Computed values

r²SCAN run on near-interface V_As in a pseudomorphic Al₀.₂₅Ga₀.₇₅As/GaAs(001) heterostructure, 6.4 Å from the interface 1 plane, in GaAs, coordinated to 4 Ga (remark: one site in one model; shallow levels aren't counted; the defect moves or rebonds away from this site) finished: stable charge with the Fermi level at the VBM of GaAs = 1 e, stable charge with the Fermi level at the CBM of GaAs = -3 e
HSE run on As vacancy near the interface of Al₂O₃ on As-terminated GaAs(001), 3.6 Å into the GaAs from interface 1, the upper As-terminated (001) face of GaAs against Al2O3, at a site bonded to 4 Ga (remark: one site in one model; shallow levels aren't counted; includes a wider rearrangement of the stack; the defect moves or rebonds away from this site) finished: stable charge with the Fermi level at the VBM of GaAs = 1 e, stable charge with the Fermi level at the CBM of GaAs = -3 e